We ran DFT-r2SCAN on a neutral vacancy on the La sublattice in rhombohedral BaLa₂Pt [R-3m] (supercell size: 28 atoms) and found that its mean radial shift ⟨Δr⟩ of the defect's first neighbours (negative if inward) is -0.203 Å and its largest displacement magnitude among host-lattice atoms is 0.218 Å.
When a neutral vacancy on the S sublattice (next to 3 Hf) in trigonal HfSnS₂Te₂ [P3m1] (supercell size: 24 atoms) is calculated with r²SCAN+D3(BJ), the mean radial shift ⟨Δr⟩ of the defect's first neighbours (negative if inward) is 0.052 Å and the largest displacement magnitude among host-lattice atoms is 0.053 Å.
We ran DFT-r2SCAN on a neutral vacancy on the Ga sublattice (site 2 of 3) in orthorhombic Ga₅AlN₆ [Pmm2] (supercell size: 48 atoms) and found that its mean radial shift ⟨Δr⟩ of the defect's first neighbours (negative if inward) is 0.185 Å and its largest displacement magnitude among host-lattice atoms is 0.208 Å.
When a neutral B vacancy (site 5 of 5) in Ga2B5P6Sb [R3m] (42-atom cell) is calculated with DFT-r2SCAN (remark: doubtful: a label or description may not fit the structure that was computed), the mean radial shift ⟨Δr⟩ of the defect's first neighbours (negative if inward) is -0.321 Å.
When a neutral vacancy on the C sublattice (next to 4 Nb and 2 Ta) in tetragonal HfTaNbC₃ [P4mm] (supercell size: 48 atoms) is calculated with DFT-r2SCAN, the mean radial shift ⟨Δr⟩ of the defect's first neighbours (negative if inward) is 0.092 Å and the largest displacement magnitude among host-lattice atoms is 0.100 Å.
We ran DFT-PBEsol on a neutral O vacancy (5-fold site) in Ba2CuTeO6 [I4/mmm] (30-atom cell) and found that its mean radial shift ⟨Δr⟩ of the defect's first neighbours (negative if inward) is 0.003 Å and its largest displacement magnitude among host-lattice atoms is 0.107 Å.
We ran DFT-r2SCAN on a neutral vacancy on the Br sublattice (site 1 of 2) in tetragonal Cs₂AsBr₅ [I4mm] (supercell size: 32 atoms) and found that its mean radial shift ⟨Δr⟩ of the defect's first neighbours (negative if inward) is 0.008 Å and its largest displacement magnitude among host-lattice atoms is 0.094 Å.
When a neutral Cr-on-Ga antisite in tetragonal V₄Cr₃Ga [P4/mmm] (supercell size: 32 atoms) is calculated with DFT-r2SCAN, the mean radial shift ⟨Δr⟩ of the defect's first neighbours (negative if inward) is -0.068 Å and the largest displacement magnitude among host-lattice atoms is 0.070 Å.
We ran DFT-r2SCAN on a neutral Ir vacancy (site 2 of 5) in CrIr5 [Amm2] (36-atom cell) and found that its mean radial shift ⟨Δr⟩ of the defect's first neighbours (negative if inward) is -0.034 Å and its largest displacement magnitude among host-lattice atoms is 0.076 Å.
We ran DFT-r2SCAN on a neutral vacancy on the Cl sublattice (3-fold site) in tetragonal K₄W₂OCl₁₀ [I4/mmm] (supercell size: 34 atoms) and found that its mean radial shift ⟨Δr⟩ of the defect's first neighbours (negative if inward) is 0.078 Å and its largest displacement magnitude among host-lattice atoms is 3.035 Å.
When a neutral vacancy on the O sublattice in orthorhombic Sc₃InO₂ [Pmmn] (supercell size: 24 atoms) is calculated with DFT-r2SCAN, the mean radial shift ⟨Δr⟩ of the defect's first neighbours (negative if inward) is -0.007 Å and the largest displacement magnitude among host-lattice atoms is 0.081 Å.
When a neutral Mg-on-Sn antisite in rhombohedral Mg₂Au₄CuSn [R-3m] (supercell size: 32 atoms) is calculated with DFT-r2SCAN, the mean radial shift ⟨Δr⟩ of the defect's first neighbours (negative if inward) is -0.049 Å and the largest displacement magnitude among host-lattice atoms is 0.152 Å.
We ran DFT-r2SCAN on a neutral vacancy on the Zr sublattice (next to 3 Ni, 6 Si and 5 Zr) in monoclinic Zr₄NiSi₄ [C2/m] (supercell size: 27 atoms) and found that its mean radial shift ⟨Δr⟩ of the defect's first neighbours (negative if inward) is -0.014 Å and its largest displacement magnitude among host-lattice atoms is 0.072 Å.
We ran DFT-r2SCAN on a neutral vacancy on the P sublattice (site 3 of 4) in rhombohedral Au₄AlP₁₀ [R3m] (supercell size: 30 atoms) and found that its mean radial shift ⟨Δr⟩ of the defect's first neighbours (negative if inward) is -0.121 Å and its largest displacement magnitude among host-lattice atoms is 0.414 Å.
When a neutral Hf-on-Ba antisite (site 1 of 2) in orthorhombic Ba₄Hf₃TiO₁₂ [Amm2] (supercell size: 40 atoms) is calculated with DFT-PBEsol, the mean radial shift ⟨Δr⟩ of the defect's first neighbours (negative if inward) is -0.092 Å and the largest displacement magnitude among host-lattice atoms is 0.690 Å.
We ran DFT-r2SCAN on a neutral vacancy on the Al sublattice (site 4 of 5) in monoclinic InAl₅As₅Sb [Cm] (supercell size: 36 atoms) and found that its mean radial shift ⟨Δr⟩ of the defect's first neighbours (negative if inward) is -0.218 Å and its largest displacement magnitude among host-lattice atoms is 0.676 Å.
We ran DFT-r2SCAN on a neutral Si vacancy in SnGe6Si [R3m] (32-atom cell) and found that its mean radial shift ⟨Δr⟩ of the defect's first neighbours (negative if inward) is -0.219 Å and its largest displacement magnitude among host-lattice atoms is 0.220 Å.
We ran DFT-r2SCAN on a neutral Zr vacancy in CdZrF6 [Fm-3m] (32-atom cell) and found that its mean radial shift ⟨Δr⟩ of the defect's first neighbours (negative if inward) is 0.205 Å and its largest displacement magnitude among host-lattice atoms is 0.205 Å.
We ran DFT-r2SCAN on a neutral vacancy on the Al sublattice (site 1 of 6) in monoclinic BaCa₃Al₈ [Cm] (supercell size: 36 atoms) and found that its mean radial shift ⟨Δr⟩ of the defect's first neighbours (negative if inward) is 0.093 Å and its largest displacement magnitude among host-lattice atoms is 0.198 Å.
When a neutral vacancy on the N sublattice (site 2 of 3) in trigonal Ti₅NbC₃N₃ [P3m1] (supercell size: 48 atoms) is calculated with DFT-r2SCAN, the mean radial shift ⟨Δr⟩ of the defect's first neighbours (negative if inward) is 0.029 Å and the largest displacement magnitude among host-lattice atoms is 0.056 Å.
When a neutral vacancy on the Co sublattice (site 1 of 3) in orthorhombic Ti₆TaCo₅ [Immm] (supercell size: 24 atoms) is calculated with DFT-PBEsol, the mean radial shift ⟨Δr⟩ of the defect's first neighbours (negative if inward) is -0.043 Å and the largest displacement magnitude among host-lattice atoms is 0.074 Å.
We ran DFT-r2SCAN on a neutral vacancy on the Co sublattice in trigonal CoAuAgSn₂ [P3m1] (supercell size: 30 atoms) (remark: doubtful) and found that its mean radial shift ⟨Δr⟩ of the defect's first neighbours (negative if inward) is -0.059 Å and its largest displacement magnitude among host-lattice atoms is 1.414 Å.
When a neutral vacancy on the Te sublattice in monoclinic CdInGaSe₂Te₂ [C2] (supercell size: 35 atoms) is calculated with DFT-HSE06, the mean radial shift ⟨Δr⟩ of the defect's first neighbours (negative if inward) is -0.165 Å and the largest displacement magnitude among host-lattice atoms is 0.817 Å.
We ran DFT-r2SCAN on a neutral Sc-on-Bi antisite in tetragonal Sc₂Cu₂Bi [P4/mbm] (supercell size: 30 atoms) and found that its mean radial shift ⟨Δr⟩ of the defect's first neighbours (negative if inward) is -0.118 Å and its largest displacement magnitude among host-lattice atoms is 0.191 Å.